DFT results

formula	space group	case	theory	calculated bandgap of the photodiode absorber [eV]
LaBi2O3Cl3	P4/nmm	wavelength: 248, thickness: 2000, diameter: 80, bias: 5, gap: HSE06, bands: semilocal	HSE06, with r2SCAN's spin-orbit correction	2.99
In2Al3BiSb4	R3m	wavelength: 940, thickness: 800, diameter: 10, bias: 2.8, gap: HSE06, bands: hse06	HSE06, with r2SCAN's spin-orbit correction	0.73